Within PET-OMAD-S (machine-learned potential), a V_{As}^0 center (site 2 of 3) in indium gallium arsenide InGa4As5 (I-4m2) (30-atom supercell, referenced to the pure elements) is found to have a formation energy E_f of 2.78 eV.
A V_{Se}^0 center (site 2 of 2) in Ge8SSe2Te5 (P1) (48-atom supercell, referenced to the pure elements) was studied in DFT (LDA) (remark: doubtful: it includes the strain energy of another functional's geometry), where its formation energy E_f equals 2.63 eV.
A Ge_{Sn}^0 center (site 1 of 5) in CGe8Sn5 (Cm) (42-atom supercell, referenced to the pure elements) was studied in N12 (remark: doubtful: it includes the strain energy of another functional's geometry), where its formation energy E_f equals 0.79 eV.
Within DFT-HSE06, a Ti_{Hf}^0 center in Hf-Ti-In-Al compound HfTiInAl (P4mm) (32-atom supercell, referenced to the pure elements) (remark: doubtful: it includes the strain energy of another functional's geometry) is found to have a formation energy E_f of -0.13 eV.
Within DFT-r2SCAN, a V_{Ru}^0 center (8-fold site) in Ru-Ir-Cu-Al compound Ru3Ir2Cu2Al3 (P-1) (30-atom supercell, referenced to the pure elements) is found to have a formation energy E_f of 0.91 eV.
Within DFT-PBEsol, a V_{S}^0 center (next to 2 Sb and 1 Y) in K2S4SbY (P2/m) (32-atom supercell, referenced to the pure elements) is found to have a formation energy E_f of 2.66 eV.
An As_{Al}^0 center (next to 2 As and 2 Sb) in Al3As2InSb2 (P-4m2) (32-atom supercell, referenced to the pure elements) was studied in DFT-PBEsol, where its formation energy E_f equals 1.65 eV.
A neutral Bi-on-Ni antisite in Ni3In2Bi (P-6m2) (36-atom cell, from the pure elements) was studied in DFT-PBEsol, where its formation energy E_f equals 3.54 eV.